First-principles data

GGA-PBEsol gives WCo2Cu (I4/mmm) (at the lattice parameters of WRh2Cu) (remark: without LO-TO splitting) a highest zone-center phonon frequency of 185 cm-1.
PET-OMat-S (machine-learned potential) gives YZrFeAl3 (R3m) (remark: without LO-TO splitting) a highest zone-center phonon frequency of 401 cm-1.